Computed values

the In_P point defect near the Al$_{2}$O$_{3}$/In-terminated InP(001) heterointerface (4.7 Å into the InP from interface 2, the lower cation-terminated (001) face of InP against Al2O3, at a site bonded to 4 In) was studied in HSE06 (remark: one site in one model; one charge is only metastable; this method missed its lab check), where its vertical level above valence band of InP (charge -1 to -2) equals 1.66 eV, its relaxation energy after the vertical transition (charge -1 to -2) equals 0.26 eV, its vertical level above valence band of InP (charge -2 to -1) equals 1.14 eV, its relaxation energy after the vertical transition (charge -2 to -1) equals 0.26 eV and its mass-weighted displacement ΔQ between the charge states (-1/-2) equals 3.6 amu^½ Å.